HSE run on triclinic C18H20O2 (P-1) finished: calculated smallest valence-to-conduction band separation at the same k-point = 4.64 eV, bandgap calculated with spin–orbit coupling (SOC) = 4.58 eV